Calculated properties

| formula | space group | system | theory | remark | result |
|---|---|---|---|---|---|
| Ti5TaAl2C4 | #164 | - | AM05 | - | E_form -0.8 eV/atom |
| Fr2TlScCl6 | #225 | - | PBEsol+SOC | - | direction-averaged hole mass m_h (harmonic mean) 0.659 m0; polycrystalline shear modulus in the Voigt-Reuss-Hill approximation 7.51 GPa; E_Hill 20.20 GPa; C11 47.92 GPa; C12 8.46 GPa |
| Y2VAu3 | #166 | - | HSE12s | - | average volume per atom 21 Å3/atom |
| CClN | #59 | P = 3 GPa | PET-OMAD-S+D3(BJ) (machine-learned potential) | - | lowest optical phonon frequency at Γ (imaginary shown as negative) 99.43 cm-1 |
| Sr2GaO4 | #139 | - | LAK | doubtful: the average over energy may be far from the value at the Fermi level itself, and can even change the other way | average DOS within approximately ±0.2 eV of the Fermi level 1.314 states/eV per atom |
| MnPd2Pt | #123 | - | MS-B86bl | - | net spin moment 1.1 Bohr magnetons per atom |
| Hf4Mn | #87 | constrained to the Ta4Mn lattice | r²SCAN | - | average DOS within approximately ±0.2 eV of the Fermi level 0.834 states/eV per atom |
| CaMgAgLa | #216 | - | SOGGA | - | E_form -0.1 eV/atom |
| MgY2Rh2 | Immm | at 6 GPa | MACE-MPA-0 (machine-learned potential) | - | lowest optical phonon frequency at Γ (imaginary shown as negative) 105.4 cm-1 |
| GaBNAs | #187 | P = 2 GPa | PBEsol+D3(BJ) | doubtful: it relaxed to a cell whose proportions differ from the given one's by over 8% | average volume per atom 14 Å3/atom |
| RbLiCl2 | #129 | - | r²SCAN | - | average volume per atom 26 Å3/atom |
| RbK2ScBr6 | #146 | - | HSE | - | computed E_g^dir 4.957 eV |